* β-CSi, V_Si–O_C complex, 3C polytype, charge +1, spin 3/2, about C3v symmetry, nucleus: C with 4 Si at 1.88 to 1.89 Å, 2.92 Å from the atom with the most spin, mean of 6 alike: r2SCAN on HSE06 geometries (remark: a state with opposed spins is lower; not HSE06's ground state) site spin magnetisation (Voronoi-cell integration) 0.044 electrons
* diamond cubic Si (Fd-3m), Mn on Si's site, charge -1, spin 2, about Cs symmetry, nucleus: Si with 4 Si at 2.33 to 2.36 Å, 3.87 Å from the atom with the most spin, mean of 2 alike: HSE (remark: may be spin-contaminated) site spin magnetisation (Voronoi-cell integration) 0.011 electrons, s-projected spin magnetization within the atom's PAW sphere 0.002 electrons, N_p↑ − N_p↓ in the atom's PAW sphere 0.002 electrons, d-orbital spin population in the atom's PAW sphere 0.001 electrons